Formula, Case, Theory, Remark, min. Al-N bond distance [Å], d_max(Al–N) [Å], Aluminum–sulfur bond distance to the adsorbate [Å]
AlN(0001) with 3/4 ML of F (1 ML = one per top-layer Al atom), "surface Al atom (bonded to 3 N, and to S of the adsorbate; 1.7 Å below the adsorbate-free surface's top heavy atom) beside intact adsorbed H2S, coverage 1.00 per nm²", r²SCAN+rVV10, the slab has an unscreened polarization field; a bond of the surface opens, 1.88, 1.90, 2.38